Computed values

According to r²SCAN, a (0001) film of Co (about 15 Å thick, with Fe for the outermost Co) has a magnetic moment of 1.9 μB/atom. According to GGA-PBEsol, Fe3CuSb4Te4 (Pm) (remark: not the ground state) has a magnetic moment of 0.6 μB/atom. At the GGA-PBEsol level, a (001) slab of TaV2Ge6 (C222) (13.2 Å film) shows a magnetic moment of 0.2 μB/atom. At the r²SCAN level, a (100) film of Fe3Ir (about 8 Å thick ({0001} on the underlying hexagonal axes), with Co for the outermost Fe) (remark: doubtful) shows a magnetic moment of 1.8 μB/atom. At the r²SCAN level, a (110) surface slab of Ti2CO (about 8 Å thick, with V for the outermost Ti) shows a magnetic moment of 0.4 μB/atom. According to r²SCAN, the (10-10) surface of Co3Ni (P63/mmc) (8.5 Å film) has a magnetic moment of 1.6 μB/atom. At the MS1 level, an ultrathin sheet of MgVI4 (P2/m) (2 layers) shows a magnetic moment of 0.5 μB/atom. At the r²SCAN level, a (101) slab of Pr2BiO2 (I4/mmm) (3.8 Å film) (remark: doubtful) shows a magnetic moment of 0.9 μB/atom. According to r2SCAN+SOC, a (001) slab of ZrCoGe (P4/nmm) (6.4 Å film) has a magnetic moment of 0.3 μB/atom. According to GGA-PBEsol, FePt3Ga (C2/c) has a magnetic moment of 0.7 μB/atom. According to GGA-PBEsol, a (11-20) slab of Co3Ni2 (R-3m) (3.7 Å film) has a magnetic moment of 1.4 μB/atom. At the LDA (VWN) level, a (001) surface slab of Ta4Mo (about 8 Å thick ({100} on the underlying cubic axes), with Zr for the outermost Ta) (remark: doubtful: a missing or small moment may come from starting with too little spin, or none) shows a magnetic moment of 0.0 μB/atom.